First-principles data

[TPSS] ScAlN2 (I41/amd) (remark: doubtful: it includes the strain energy of another functional's geometry): total energy with respect to the P-3m1 structure = 41.54 meV per atom
[PBE+U] O7 Rb2 V2 Zn1 (No. 9): total magnetic moment per atom = 0.00 μB/atom
[DFT-PBE] Ba2SnTiO6 (Amm2), -1% biaxial strain in the (001) plane: theoretical band gap E_g = 2.44 eV
[DFT (LDA)] Fe3 S1 Se2 (No. 129), (001) in-plane biaxial strain of +1.6%, no out-of-plane cell relaxation: total magnetic moment per atom = 0.00 μB/atom
[DFT (LDA)] Ge1 I3 Tl1 (No. 160) (remark: doubtful: the gap is so narrow that the bands may be inverted): CBM effective mass = 0.14 m0
[WC] F2 Nb1 Te1 (No. 123): atomic volume = 22.1 Å³/atom
[HSE06@PBE] aluminum niobate (AlNbO4) (No. 14): theoretical band gap E_g = 3.55 eV
[mBJ] Mg2Zn3O5 (R3m), at 6 GPa: CBM effective mass = 0.39 m0
[DFT-PBE] Al1 In1 N1 Sb1 (No. 160), ε = -2.25% along [1-100], all other strain components zero: average nearest-neighbor distance ⟨d_NN⟩ = 2.159 angstrom, shortest bond length from N to its first coordination sphere = 1.862 angstrom, largest N–ligand distance in the first coordination shell = 1.862 angstrom
[DFT-PBE] magnesium orthogermanate (Mg2GeO4) (No. 164), under biaxial strain of +1% in the (0001) plane: static dielectric constant = 9.6
[TASK] rhombohedral antimony triselenide (No. 166): theoretical band gap E_g = 0.29 eV; vs experiment: Sb2Se3 (Pnma): band gap 1.2 eV (300 K)
[RPBE] Al2 Nb1 (No. 191): average DOS within approximately ±0.2 eV of the Fermi level = 0.632 states/eV per atom, average electron speed at the Fermi level = 4.095 10⁵ m/s
[EAM (force field)] Co3 Fe2 Ni1 (No. 8), (100) in-plane biaxial strain of +2.25%, no out-of-plane cell relaxation: E_strain = 13.60 meV per atom, average in-plane stress (σ_xx + σ_yy)/2 (tensile > 0) = 8.107 GPa
[PBE+D3(BJ)] indium monotelluride (InTe) (No. 160): cell length a = 4.324 angstrom, unit-cell parameter c = 26.07 angstrom, crystal density = 5.722 g/cm^3, average nearest-neighbor distance ⟨d_NN⟩ = 2.825 angstrom, closest interatomic contact involving indium = 2.789 angstrom; vs experiment: InTe (I4/mcm): density 6.29 g/cm³ (298 K)
[SevenNet-l3i5 (machine-learned potential)] ReRu (P-3m1): atomic volume = 14.4 Å³/atom
[DFT-PBEsol] Ga1 Ru2 (No. 194): total magnetic moment per atom = 0.37 μB/atom
[PW91] Au1 Ge1 N1 (No. 186) (remark: doubtful: it includes the strain energy of another functional's geometry): ΔH_f = 0.34 eV/atom
[MACE-MPA-0 (machine-learned potential)] Al1 C1 O1 Tl1 (No. 186) (remark: without LO-TO splitting): highest optical phonon frequency at Γ = 578 1/cm
[DFT (LDA)] Al2 S1 Se1, 2D form, at the lattice parameters of Ga2SeS: CBM depth below vacuum = 4.07 eV
[MACE-MPA-0 (machine-learned potential)] Ba3 Se1 Te2 (No. 187): ΔH_f = -1.83 eV/atom
[DFT (LDA)] Al1 As1 Ga3 P3 (No. 8), under biaxial strain of -1.5% in the (001) plane: atomic volume = 20.0 Å³/atom
[MACE-MPA-0 (machine-learned potential)] Bi1 Fe2 O6 Sc1 (No. 146): bulk modulus K = 132 GPa
[rev-vdW-DF2+U] O8 Ti1 Zr3 (No. 38): theoretical band gap E_g = 3.03 eV
[DFT-PBEsol] Co1 Ir2 Ru2 (No. 160), +3% [0001] uniaxial strain: average DOS within approximately ±0.2 eV of the Fermi level = 1.134 states/eV per atom, spin polarisation near the Fermi level = -10.04 %, largest atomic spin magnetic moment = 1.452 μ_B, E_strain = 20.16 meV per atom, uniaxial stress (tension positive) = 16.11 GPa